1. Cd₆ZnTe₇ [#160]: DFT (PBEsol) lowest zone-center optical phonon frequency (negative if imaginary) 16.78 cm⁻¹
2. VNb2 [I4/mmm]: DFT (r2SCAN) near-Fermi-level density of states (DOS, window half-width ≈ 0.2 eV) 1.530 states/eV per atom, mean magnitude of the group velocity on the Fermi surface 4.013 10⁵ m/s
3. MgSc₂Zn [#225]: SevenNet-l3i5 (machine-learned potential) (remark: without LO-TO splitting) top zone-centre optical mode 225 cm⁻¹
4. CrWCl₄F₂ [#2]: hybrid DFT (HSE06) magnetic moment 0.25 μB per atom
5. HfRu₂In [#225]: DFT (PBEsol) stiffness matrix element C44 100.9 GPa, intraband plasma frequency ω_p (isotropic average) 4.154 eV, mean ρ_0 × λ over crystal directions 9.489 10⁻¹⁶ Ω m², ν (Hill average) 0.317, v_L (polycrystal) 4.996 km s⁻¹, speed of sound (shear waves, polycrystal) 2.584 km s⁻¹
6. MgZr₃N [#47]: DFT (PBEsol) v_L (polycrystal) 5.223 km s⁻¹, speed of sound (shear waves, polycrystal) 2.630 km s⁻¹, Debye temperature (elastic) 331.4 K
7. LiZrIrGe [F-43m]: PET-OMat-S (machine-learned potential) v_L (polycrystal) 4.943 km s⁻¹, speed of sound (shear waves, polycrystal) 2.641 km s⁻¹, Debye temperature (elastic) 352.2 K
8. MgSiO₃ post-perovskite [#63]: DFT (LDA) (remark: doubtful: it includes the strain energy of another functional's geometry) enthalpy of formation -3.03 eV per atom; vs measured: MgSiO3 (enstatite (orthorhombic), Pbca): formation enthalpy = -1545.6 kJ/mol (298.15 K)
9. TaMo₃ [#225]: hybrid DFT (HSE06) enthalpy of formation -0.12 eV per atom
10. Sc₂CSb [#194]: AM05 V/N 17.5 Å^3/atom
11. D019 Zr₃Al: DFT (PBEsol) (remark: without LO-TO splitting) top zone-centre optical mode 266 cm⁻¹
12. CuAuCdSnTe₄ [#82]: hybrid DFT (HSE06) calculated energy gap 0.35 eV
13. NaIrSe2 [P-3m1]: GAM conduction-band effective mass 0.30 m₀
14. Ru₅PtAl₆ [#12]: DFT (PBEsol) (remark: doubtful: it relaxed to a cell whose proportions differ from the given one's by over 8%) compression modulus 220 GPa
15. Br [#69], 2 GPa: rev-vdW-DF2 lowest zone-center optical phonon frequency (negative if imaginary) 40.70 cm⁻¹
16. Zn₂SnSiSbAs₃ [#1]: HISS+SOC calculated energy gap 1.29 eV